Formula  Symmetry  Functional  Remark  Result
tetragonal TiVAl6  P4/mmm, tetragonal  r²SCAN  -  absorption cross section per unit volume of a small sphere in water from 400 to 700 nm 13 μm²/μm³; absorption cross section per unit volume of a small sphere in water from 700 to 1350 nm 6.0 μm²/μm³
Ag2Au2Al  Cmc21  r²SCAN  -  optical dielectric constant (real part, 633 nm) -16; ε″(633 nm) 14
tetragonal Ru2In2Ga  P4/mbm, tetragonal  r²SCAN  -  volume per atom 17 A^3/atom
orthorhombic NaOH·H2O  Pbca, orthorhombic  r2SCAN+rVV10  -  mean atoms-in-molecules (AIM) basin volume for Na 8.5 Å³; mean atoms-in-molecules (AIM) basin volume for O 18.5 Å³; mean atoms-in-molecules (AIM) basin volume for H 1.9 Å³
orthorhombic YSc7  Immm, orthorhombic  r²SCAN  -  unscreened plasma frequency 1.84 eV; rms band velocity at the Fermi level 1.94 ×10⁵ m/s; λ × ρ0 30.1 ×10⁻¹⁶ Ω m²; smallest intraband plasma frequency 1.25 eV; maximum plasma energy ħω_p 2.56 eV; figure of merit ρλ along the optimal transport axis 17.1 ×10⁻¹⁶ Ω m²
GaUBr6  C2/m  r2SCAN+rVV10  -  minimum uranium–bromine bond distance d_min 2.69 angstrom; minimum gallium–bromine bond distance d_min 2.95 angstrom
monoclinic La2NbN3  C2/c, monoclinic  r²SCAN  -  formation energy per atom -1.5 eV per atom
orthorhombic Sr3Rh2Ga9  Immm, orthorhombic  r²SCAN  -  EFG tensor eigenvalue Vzz for Rh 4.57 ×10²¹ V/m²; η of the EFG at Rh 0.36
BaCa(BO3)F  Cm  r²SCAN  -  B/G ratio 3.21; longitudinal wave speed cL 5.17 km s⁻¹; transverse sound velocity 2.42 km s⁻¹; mean sound speed 2.73 km s⁻¹; Debye temperature TD 332 K; minimum lattice thermal conductivity κ_min 0.93 W/m-K
monoclinic Ca5In  C2/m, monoclinic  r²SCAN  -  5s orbital population per In atom (occupied states) 1.7; band center ε_5s − EF of occupied In states -5.14 eV; 5p orbital population per In atom (occupied states) 3.5; band center ε_5p − EF of occupied In states -1.30 eV
monoclinic Hf2TiNi2Pd2As4  Pm, monoclinic  r²SCAN  -  EFG tensor eigenvalue Vzz for Ti -1.50 ×10²¹ V/m²; η of the EFG at Ti 0.77; magnitude of e²qQ/h at the Ti site 8.95 MHz; Ti NQR frequency ν_NQR (highest line) 1.80 MHz
rhombohedral CuZnS2  R3m, rhombohedral  r²SCAN  -  L* 31; CIELAB red-green coordinate a* 42; CIELAB b* -3; chroma (C*ab) 42
hexagonal Mn3Ir  P63/mmc, hexagonal  r²SCAN  -  absorption cross section per unit volume of a small sphere in water from 400 to 700 nm 12 μm²/μm³; absorption cross section per unit volume of a small sphere in water from 700 to 1350 nm 4.4 μm²/μm³
tetragonal Li3NpO4  I4/mmm, tetragonal  r2SCAN+U  -  net spin moment 0.0 Bohr magnetons per atom
monoclinic TiVS4  C2/m, monoclinic  r²SCAN  -  mean V spin magnetic moment including the spin polarization it induces 1.03 Bohr magnetons
monoclinic KMn2O(HPO4)(PO4)  P21/m, monoclinic  r2SCAN+U  -  average K Bader charge 0.88 e; average Mn Bader charge 1.92 e; average H Bader charge 0.66 e; average P Bader charge 3.88 e; average O Bader charge -1.46 e
orthorhombic Sr2BN2H  Pnma, orthorhombic  r²SCAN  -  magnitude of e²qQ/h at the H site 0.0038 MHz; H NQR frequency ν_NQR (highest line) 0.0036 MHz
tetragonal LaV2Ge2  I4/mmm, tetragonal  r²SCAN  With all its spins parallel, the crystal lies 58 meV per spin above this order in r2SCAN, which is far less than in the model. So its spins don't follow the model, and none of these values can be relied on  mean V spin magnetic moment including the spin polarization it induces 1.36 Bohr magnetons
tetragonal DyZn5Al3  I4/mmm, tetragonal  r²SCAN  -  distance between nearest zinc atoms 2.56 angstrom; minimum zinc–aluminum bond distance d_min 2.61 angstrom; minimum dysprosium–zinc bond distance d_min 3.02 angstrom
trigonal Cs3LiMg2Br8  P-3m1, trigonal  r2SCAN+rVV10 shifted to the HSE06 gap  -  lowest photon energy with direct absorption coefficient α_dir ≥ 1 μm⁻¹ 5.62 eV; calculated absorption onset relative to the band gap 0.10 eV; lowest photon energy with direct absorption coefficient α_dir ≥ 10 μm⁻¹ 6.53 eV; direct optical absorption coefficient α at λ = 589 nm 0.00 per μm; photovoltaic efficiency limit of a 0.5 μm film from direct optical transitions 0.0 %
Sr3Ca2Mg  Cmmm  r²SCAN  -  minimum strontium–magnesium bond distance d_min 3.63 angstrom; minimum strontium–calcium bond distance d_min 3.81 angstrom
trigonal CaHfTeO6  P-31c, trigonal  r2SCAN shifted to the HSE06 gap  -  index of refraction at 589 nm for light polarized perpendicular to the c-axis 1.91; index of refraction for c-polarized light (589 nm) 1.80
orthorhombic Pa2GeS6  Pnnm, orthorhombic  r2SCAN+rVV10  -  calculated minimum direct band gap with spin-orbit coupling 0.99 eV
monoclinic Na2SrZn2S4  C2/m, monoclinic  r²SCAN  -  effective mass of holes in the b direction 0.40 mₑ; hole mass along the a-axis 4.5 mₑ; effective mass of holes along c* 38 mₑ
orthorhombic TlV2S4  Imm2, orthorhombic  r²SCAN  -  net spin moment 0.0 Bohr magnetons per atom
trigonal NiTiTeO6  P-31c, trigonal  r2SCAN+U  -  electron effective mass 1.30 mₑ
trigonal Hf6N  P-31c, trigonal  r²SCAN  -  magnitude of e²qQ/h at the N site 0.120 MHz; N NQR frequency ν_NQR (highest line) 0.090 MHz
InZrF5  C2/c  r²SCAN  -  magnitude of e²qQ/h at the Zr site 62.8 MHz; Zr NQR frequency ν_NQR (highest line) 18.5 MHz
rhombohedral CoMn3O8  R-3m, rhombohedral  r2SCAN+U+rVV10  -  paramagnetic Curie–Weiss temperature 117 K
tetragonal Sm2CoGa8  P4/mmm, tetragonal  r²SCAN  -  λ at the reflectance dip 480 nm; dip reflectance 59 %
monoclinic C10H10N4O6Zn  P21/c, monoclinic  r2SCAN+rVV10  -  formation energy per atom -0.4 eV per atom
monoclinic AgHfVO5  C2/c, monoclinic  r²SCAN  -  minimum vanadium–oxygen bond distance d_min 1.71 angstrom; minimum hafnium–oxygen bond distance d_min 2.02 angstrom; minimum silver–oxygen bond distance d_min 2.22 angstrom